Calculated properties

Formula	Symmetry	System	Functional	Remark	Result
hydroxylated monoclinic HfO2(-111), with 2.3 terminal OH and 2.3 bridging OH per nm²	-	F atom (bonded to S, and to Hf of the surface) of intact adsorbed SF6, coverage 0.76 per nm²	r2SCAN+rVV10	-	bonded F–S distance 1.60 Å; interatomic distance of the F-Hf bond (adsorbate to substrate) 2.59 Å; vertical distance above the highest heavy atom of the adsorbate-free surface 0.6 Å
pair of neutral Ar and I atoms in vacuum	-	zero of energy at infinitely separated atoms, lowest electronic state obtained	scalar-relativistic r2SCAN	not checked against measurements	potential energy of interaction with the atoms 0.6 Å apart 999.3 eV; potential energy of interaction with the atoms 0.7 Å apart 601.8 eV; potential energy of interaction with the atoms 0.8 Å apart 385.8 eV; potential energy of interaction with the atoms 0.9 Å apart 259.4 eV; potential energy of interaction with the atoms 1 Å apart 178.9 eV; potential energy of interaction with the atoms 1.1 Å apart 124.7 eV
low-density amorphous InGaZnO4 (5.53 g/cm³)	-	Ga atom (bonded to 4 O; 3.65 Å from the defect) at an O vacancy holding one H (charge -1; as H on metal; the missing O was bonded to 1 In and 2 Ga; nearest metals Ga at 1.6 Å, In at 2.1 Å, Ga at 2.5 Å, Zn at 3.4 Å and In at 3.5 Å)	DFT-r2SCAN	such values missed their lab check; a learned potential made the glass; metals trap two of the electrons, and in HSE06 such forms are almost never as stable as charge +1; includes a lasting rearrangement of the glass	C_Q (e²qQ/h) of ⁷¹Ga 18.2 MHz; EFG tensor asymmetry 0.59
gas-phase ion-pair formation e⁻ + ZnEt(SiMe3) → Zn(SiMe3)⁺ + C2H5⁻ + e⁻	-	-	PBE0-D3(BJ)//ωB97X-D3(BJ)	not checked against measurements	thermochemical onset at 0 K 8.87 eV
contact between two (0001) faces of TaSi2 in the C40 structure with 3.4 oxygen atoms per square nanometer in between	-	bottom-to-top order, close-packed directions parallel	LAK + Landauer transport	the same calculation in r2SCAN missed its lab check on sharp joins of pure metals; an idealized interface	RA product 2.28 fΩ m²; ⟨R⟩, average electron reflection probability 43.5 %; Landauer conductance divided by cross-sectional area 0.1907 ×10¹⁵ S/m²
wurtzite AlN with Lu on 16.7% of the cation sites	-	(0001) film at 0% biaxial strain, one quasi-random Al40Lu8N48 cell, single domain	r2SCAN+rVV10	this method missed its lab check	clamped-film piezoelectric coefficient d33,f along the film normal 6.37 pm/V
model SiOCH: methylated a-SiO2, 2.8 Si-CH3 nm⁻², 1.4 OH nm⁻²	-	bis(cyclopentadienyl)ruthenium adsorbed, supercell area of 1.45 nm²	transition-state theory on rev-vdW-DF2//r2SCAN+rVV10	not checked against measurements; one patch of a glass that a learned potential made; the slab may have a lower form	kB T² d ln k_des/dT for molecular desorption at 250 °C 0.53 eV; lg(k_des/s⁻¹), molecular desorption, T = 150 °C 10.1; lg(k_des/s⁻¹), molecular desorption, T = 250 °C 11.4; lg(k_des/s⁻¹), molecular desorption, T = 350 °C 12.2; lg(k_des/s⁻¹), molecular desorption, T = 450 °C 12.7
bond scission of adsorbed CH3CHCH that gives CH3CCH* and H* on rhodium (111)	-	-	harmonic transition-state theory on rev-vdW-DF2	this method missed its lab check on barriers	log₁₀ of the forward rate constant kf (s⁻¹) at 200 °C 11.3; log₁₀ of the forward rate constant kf (s⁻¹) at 300 °C 11.6; log₁₀ of the forward rate constant kf (s⁻¹) at 400 °C 11.8; base-10 logarithm of the per-site reverse rate constant in s⁻¹ at 300 °C and unit coverages 6.7
N on O's site in amorphous In-Ga-Zn oxide (In:Ga:Zn = 10:1:1)	-	at an O site originally bonded to Ga at 1.84 Å, In at 2.04 Å, In at 2.14 Å, Fermi level at the conduction band minimum, against ½N2 and ½O2	DFT-HSE06	a learned potential made the glass; not checked against measurements, and a related check on crystals missed; one site in one model	E_form, charge state +1 5.22 eV; E_form, charge state -1 4.02 eV
freestanding ZrO2 membrane with (100) faces and 6 cation layers, derived from the polar oIII polymorph (Pca2_1)	-	polar along c, each face carrying 1 HCl per 26 Å² surface cell	HSE06 on r2SCAN+rVV10 geometries	this method missed its lab check; sensitive to the arrangement of H; the k-mesh can miss a band edge	ionisation energy from the bulk band edge (mean of both faces) 9.19 eV
electron-impact cracking of C2F5Cl gas to CF3CFCl⁺ + F + 2e⁻	-	parent molecule: chloropentafluoroethane	CCSD(T)//ωB97X-D3(BJ)	-	thermochemical onset at 0 K 13.93 eV
pair of neutral Sb and Os atoms in vacuum	-	lowest-energy state found, zero impact parameter, as a function of c.m. collision energy	scalar-relativistic PBE0	not checked against measurements	minimum approach distance at an energy of 1000 eV 0.752 Å; minimum approach distance at an energy of 3000 eV 0.554 Å
HfCp2Me2 adsorbed on TiN(111), with a full layer of O in the places of the next N	-	adsorbed without dissociation, 1.08/nm²	r2SCAN+rVV10	an idealized termination; a bond of the surface opens	distortion energy of the surface on adsorption 1.48 eV; adsorbate distortion energy 1.05 eV; adsorbate-surface interaction energy E_int at the adsorbed geometry -3.25 eV; change in nonlocal dispersion energy on adsorption -0.56 eV
gas-phase DEA reaction e⁻ + WBr → W⁻ + Br	-	-	r2SCAN-D4//ωB97X-D3(BJ)	not checked against measurements	thermochemical onset at 0 K 2.95 eV
substitutional Nb at the Ti site 1.8 Å below the Si-terminated C54-TiSi2(111) surface	-	axis convention a < b < c	BEEF-vdW on rescaled rev-vdW-DF2 geometries	the same calculation in rev-vdW-DF2 missed its lab check on pure metals; the clean surface is partly reconstructed; reference state: run without spin, though it may be magnetic	impurity segregation energy, E(this site) − E(same site type 4.7 Å deep) 0.09 eV
amorphous In-Ga-Zn oxide (In:Ga:Zn = 1:2:1)	-	O atom (bonded to 2 In and 1 Ga; 2.74 Å from the defect) at interstitial H (charge -1; as H on metal; nearest metals In at 1.8 Å, Ga at 2.2 Å, Ga at 2.7 Å, Zn at 3.1 Å and In at 3.1 Å)	DFT-r2SCAN	not checked against measurements; a learned potential made the glass; usually not the lowest form at this charge; without the cell's charged background, about 0.2 eV higher per unit of positive charge; with the core hole its sign may differ	O 1s binding energy shift in the initial-state approximation, relative to the O mean in the pristine film -0.58 eV; ΔEB(O 1s, initial state) with respect to the same site in the defect-free cell -0.10 eV
porous organosilicate glass (SiCOH) with a CH3:Si ratio of 2:3 (Si27C18O45H54 model)	-	reaction Si-O + H2O → Si-OH + H-O of one molecule with one Si-O bond, at one 1.63 Å bond picked for a low product, with the attacked Si bonded to 3 O and 1 C, and the leaving O to 2 Si at an angle of 160° to the bond, with the molecule beside it, before it reacts	r2SCAN+rVV10	the glass is a bond-switching model	Bader effective charge of the Si being attacked 3.15 e; Bader charge on the leaving O atom -1.66 e; Bader charge on the O atom of the molecule -1.25 e; Bader charge of the transferred hydrogen 0.62 e
corundum (Al2O3)	-	Si(Al)-N(O) associate, charge 0, atom: O with 1 Si at 1.79 Å and 3 Al at 1.91 to 2.05 Å, 1.8 Å from the defect	r2SCAN ΔSCF	such values missed their lab check	change in oxygen 1s binding energy from its perfect-crystal value 0.37 eV; initial-state O 1s binding-energy shift with respect to the pristine crystal 0.52 eV; core-hole screening component of the oxygen 1s XPS chemical shift vs. the defect-free crystal -0.15 eV
F(ads) on the Ir (111) facet	-	most favorable site, 1.7 F atoms nm⁻²	rev-vdW-DF2	-	largest atomic displacement in the host lattice 0.07 Å; strain energy in the host matrix 0.06 eV
interstitial oxygen atom at the commensurate interface between tetragonal MoSi2(110) and the Ta-terminated (0001) surface of WC-type TaN	-	one impurity atom per 0.71 nm², near-coincidence match of 4:9 surface cells, in-plane rotation 0.1°, misfit accommodated by straining TaN 2.8% and 2.5%	DFT-PBEsol	the same calculation in r2SCAN missed its lab check; an idealized interface, with no sites tried inside the TaN; the conductor would break within itself first	free-surface minus interface segregation energy per solute atom (Rice-Wang, negative = embrittling), with the solute on the MoSi2 fracture surface -0.40 eV
adlayer of chd on Ru/Si-terminated CsCl-type RuSi(110)	-	0.97 nm² cell, chd: 1,3-cyclohexadiene	r2SCAN+rVV10//rev-vdW-DF2	not checked against measurements; a forced packing, past saturation	average adsorption energy per adsorbate at a coverage of 4.1 nm⁻² (negative if bound) -0.42 eV
tetragonal HfNi2Si2	I4/mmm	-	r2SCAN+SOC	not checked against measurements	ρ₀λ product along a (constant mean free path approximation) 11.9 ×10⁻¹⁶ Ω m²; ρλ along the c axis at constant λ 7.24 ×10⁻¹⁶ Ω m²; ρλ averaged over directions at constant λ 9.80 ×10⁻¹⁶ Ω m²
Ga DB (As_2O back-bonded) near Al2O3/In0.5Ga0.5As(001) with cation termination	-	0.5 Å into the In0.5Ga0.5As from interface 1, the upper cation-terminated (001) face of In0.5Ga0.5As against Al2O3, total charge 0, reaction: Ga• + H2O → Ga-OH + H	DFT-r2SCAN	one path at one site in one model; the released atom ends up bonded, not free; the reactants have a lower arrangement; not checked against measurements	energy barrier from the initial state to the transition state 0.93 eV
clean (110) surface of tungsten	-	C atom (in CH3S; bonded to 3 H and S) of reacted MeSH (split into CH3S (on W) and H (on W)), areal coverage of 0.88 per square nanometer	r2SCAN ΔSCF on r2SCAN+rVV10 geometries	not checked against measurements; other products may be lower	core-level C 1s binding-energy shift (relative to C bonded to 3 H and S in gaseous MeSH, after adding the adsorbate-free surface's work function) -1.84 eV; initial-state part of the C 1s shift (relative to C bonded to 3 H and S in gaseous MeSH, after adding the adsorbate-free surface's work function) 1.34 eV; final-state (screening) part of the C 1s shift (relative to C bonded to 3 H and S in gaseous MeSH, after adding the adsorbate-free surface's work function) -3.18 eV